Simulation summary

Task: estimate the PBEsol result for substitutional Ru on the Pb site in orthorhombic PbO$_{2}$ [Pnma, orthorhombic] (1/8 substitution).
Answer: substitutional energy -0.57 eV

Q: What does HSE06+D3(BJ) give for monoclinic Bi$_{3}$SbSe$_{4}$Cl$_{4}$ [Cm, monoclinic]?
A: The directionally averaged hole effective mass (harmonic mean) is 0.707 m_e, the Voigt–Reuss–Hill shear modulus is 12.25 GPa, the E$_{Hill}$ is 31.36 GPa, the highest zone-center phonon frequency of the computed cell is 217.0 cm-1 and the Poisson's ratio (Voigt–Reuss–Hill average) is 0.280.

Q: What does HSE06 give for a (001) film of Sr$_{3}$AgIn (~11 Å slab cut parallel to the {110} planes of the tetragonal parent structure)?
A: The theoretical electronic band gap is 0.00 eV.

Q: What does rVV10 give for substitutional Fe on the S site in monoclinic SO$_{3}$ [P2$_{1}$/c, monoclinic] (1/8 substitution)?
A: The substitutional energy is 0.89 eV.

Q: What does PET-MAD-S 1.6+D3(BJ) (machine-learned potential) give for SiGe3S8 [P1]?
A: The Voigt–Reuss–Hill shear modulus is 10.17 GPa, the E$_{Hill}$ is 25.37 GPa, the highest zone-center phonon frequency of the computed cell is 548.6 cm-1, the alloy formation enthalpy from the P21/c parent compounds SiS$_{2}$ and GeS$_{2}$ is 0.105 meV/atom and the Poisson's ratio (Voigt–Reuss–Hill average) is 0.248.

Q: What does PBEsol give for a neutral vacancy on the Si sublattice in monoclinic Y$_{6}$Si$_{2}$PTe$_{3}$ [C2/m, monoclinic] (relative to the pure elements, supercell of 36 atoms)?
A: The E$_{f}$ is 2.13 eV.

Task: estimate the HSE06 result for tetragonal ThNiSi(110) [I4$_{1}$md, tetragonal] (film 4.3 angstroms in thickness).
Answer: electron affinity (EA) 3.06 eV

Task: estimate the OFR2 result for substitutional Zr on the Hf site in rhombohedral Sc$_{3}$HfPd$_{4}$ [R-3m, rhombohedral] (1/4 substitution).
Answer: density of states N(E) averaged over approximately E$_{F}$ ± 0.4 eV 0.756 states/eV per atom